Calculations on Zr₃O₂ (zirconium oxide) [#167] with r2SCAN, with faces that a learned potential relaxed and DFT didn't yield a 5 nm particle formation energy from slabs optimized with a machine learning potential rather than DFT of -2.073 eV/atom.

Calculations on intermetallic MnFeAl [#62] with r²SCAN yield a volume of 13.2 A^3/atom.